We ran r2SCAN on Ta2CrCo3 (space group R-3m) and found that its ratio of bulk modulus to shear modulus is 2.37.
We ran r2SCAN on Ir-193 Moessbauer spectrometry of La₃Ir₂Sn₄ (space group No. 12) and found that its quadrupole splitting (QS) at the Ir site is 2.06 mm/s, its EFG tensor eigenvalue V_zz for Ir is 12.5 ×10²¹ V/m² and its asymmetry parameter of the electric field gradient at Ir is 0.64.
We ran r2SCAN + spin-orbit coupling on holes in Ba₂YGaS₅ (space group No. 2) and found that its thermopower S with 1e+21 carriers/cm³ at room temperature is 53 μV/K.
We ran r2SCAN on Ba₂AuAl₄Ge₃ (space group No. 115) and found that its EFG tensor eigenvalue V_zz for Au is -24.5 ×10²¹ V/m² and its asymmetry parameter of the electric field gradient at Au is 0.00.
We ran r2SCAN on BeSeO₃·H₂O (space group No. 19) (at 300 K) and found that its κ_L ∥ b (within one 100 nm grain) is 2.5 W m⁻¹ K⁻¹ and its phonon thermal conductivity in the c direction inside one 100 nm grain is 2.3 W m⁻¹ K⁻¹.
When V₃Al₂N (space group No. 213) is calculated with r2SCAN, the E_hull is 33 meV/atom.
When BaLa₂Ir (space group No. 160) is calculated with r2SCAN, the total DOS at the Fermi energy is 0.68 per eV per atom and the unrenormalised electronic heat capacity coefficient is 6.44 mJ/(mol K²).
We ran r2SCAN on Sr2IrNbO6 (space group C2/m) and found that its EFG tensor eigenvalue V_zz for Ir is -0.64 ×10²¹ V/m² and its asymmetry parameter of the electric field gradient at Ir is 0.39.
We ran r2SCAN + spin-orbit coupling on Mg4CoZn (space group I4/mcm) and found that its MAE/V is -0.21 MJ/m³ and its magnetocrystalline anisotropy energy is -0.15 meV per magnetic atom.
When YCoNi (space group Imma) is calculated with r2SCAN + spin-orbit coupling, the MAE/V is 0.26 MJ/m³ and the magnetocrystalline anisotropy energy is 0.073 meV per magnetic atom.
We ran r2SCAN with HSE06 band edges on substitutional vanadium on the W site in α-La₂W₂O₉ (site 2i at 0.34 0.35 0.8, in the growth that favours it most) and found that its E_form (E_F at midgap) is 1.06 eV.
When Nb3Co8Pt (space group P3m1) is calculated with r2SCAN + spin-orbit coupling, the orbital moment μ_L of Pt for spins parallel to the c axis is 0.047 μ_B.
When Sr₂PdRhO₆ (space group No. 12) is calculated with HSE06, the calculated band-gap energy is 0.10 eV.
We ran HSE06 + spin-orbit coupling on holes in strontium orthostannate (Sr₂SnO₄) (space group No. 64) and found that its thermopower S with 1e+18 carriers/cm³ at 900 K is 894 μV/K, its thermopower S with 1e+19 carriers/cm³ at 900 K is 696 μV/K, its thermopower S with 1e+20 carriers/cm³ at 900 K is 497 μV/K and its thermopower S with 1e+21 carriers/cm³ at 900 K is 302 μV/K.
When the junction between Al₀.₈₇₅Ga₀.₁₂₅As and In₀.₄₃₇₅Al₀.₅₆₂₅P, strained to GaAs (001) is calculated with HSE06 + spin-orbit coupling, the conduction band offset of In₀.₄₃₇₅Al₀.₅₆₂₅P with respect to Al₀.₈₇₅Ga₀.₁₂₅As is -0.044 eV.
When Sr2EuAsCl3 (space group P4/mmm) is calculated with r2SCAN + spin-orbit coupling, the MAE/V is -0.73 MJ/m³ and the magnetocrystalline anisotropy energy is -0.99 meV per magnetic atom.